Q: What does r2SCAN give for a CoHf gate electrode on a-HfO₂ (remark: a learned potential made the glass)?
A: The work function of the separated electrode is 3.60 eV and the work of separation W_sep without relaxation is 3.55 J/m2.

Q: What does r²SCAN+rVV10 give for Sb(01-15) (R-3m) on a Nb₂C(100) (Pnma) substrate?
A: The interface separation energy is 2.38 J/m2, the d_min (film–substrate) is 2.26 Å and the work function of Sb minus that of Nb₂C is 0.682 eV.